Simulation summary

[DFT (r2SCAN)] C2 Cl10 Sc7 (C2/m): magnetic moment = 0.0 μB/atom
[DFT (r2SCAN)] O9 Sb3 Y1 (Cmcm): ⟨V_Bader⟩(Y) = 14.5 Å³, ⟨V_Bader⟩(Sb) = 8.9 Å³, ⟨V_Bader⟩(O) = 13.7 Å³